Calculated properties

| Compound | Case | Method | Remark | Water coverage [H2O per nm²] |
|---|---|---|---|---|
| (011)-oriented surface of orthorhombic Pca21 Hf$_{0.5}$Zr$_{0.5}$O$_{2}$ | polar axis c, with water at a chemical potential of -1.0 eV from a free molecule's energy at 0 K, lowest termination found, mean of both sides, with H⁺ taken off on the polarization's positive face and H⁺ added on its negative one | r2SCAN+rVV10 | not checked against measurements | 8.0 |
| (001) surface of antipolar orthorhombic (Pbca) HfO2 | long axis a, with water at a chemical potential of -1.0 eV from a free molecule's energy at 0 K, lowest termination found | r2SCAN+rVV10 | not checked against measurements | 9.6 |
| monoclinic P21/c ZrO$_{2}$(111) | with water at a chemical potential of -1.5 eV from a free molecule's energy at 0 K, lowest termination found | r2SCAN+rVV10 | not checked against measurements | 4.0 |